Computed values

Compound  Symmetry  Theory  Result
MoYN3  Pmc2_1  DFT-PBEsol  orientationally averaged effective hole mass (harmonic average) 1.051 m_0; G_Hill 72.81 GPa; VRH-averaged elastic modulus E 188.4 GPa; Poisson's ratio ν_H in the Hill approximation 0.294; isotropic aggregate V_P 6.473 km s⁻¹
B2CSe  I-42d  DFT-PBEsol  orientationally averaged effective hole mass (harmonic average) 0.347 m_0; G_Hill 183.8 GPa; VRH-averaged elastic modulus E 421.9 GPa; elastic constant C11 403.7 GPa; elastic constant C12 73.50 GPa